Mg8SeSTe6 (Pm), +1% [010] uniaxial strain by DFT-PBEsol => volume 30.9 Å³ per atom